(001)-oriented RuAl$_2$ surface (space group I4/mmm), 8.4 Å slab by WC (remark: doubtful: it includes the strain energy of another functional's geometry) -> surface energy 1.8 J/m2
Zr$_3$Nb$_3$C$_2$N$_4$ (space group P4mm), neutral Nb vacancy defect (VNb) (site 2 of 3), cell size N$_{atoms}$ = 48 by GGA-PBEsol -> density of states within about 0.4 eV of the Fermi level 0.306 states/eV per atom